First-principles data

When Nb3As3I2Br in Cm is calculated with PBE (remark: doubtful: the cell and its end members may not have kept one structure), the formation energy referenced to the Cm phases of NbAsI and NbAsBr is 9.926 meV/atom.